{"compound": "Li3N", "space_group": "P6/mmm", "system": "(10-10) surface, 18.8 Å film", "method": "HSE06@PBE", "remark": "doubtful: the cell may not be fully relaxed", "EA [eV]": 1.72}